[r2SCAN+U] Mo3 O12 Rb2 Zn2 [P2_1/c, monoclinic]: elastic shear modulus = 18 GPa, Young's modulus of elasticity = 47 GPa
[DFT (r2SCAN)] Ca1 Ir2 Zr2 [I4/mmm, tetragonal]: elastic shear modulus = 43 GPa, Young's modulus of elasticity = 113 GPa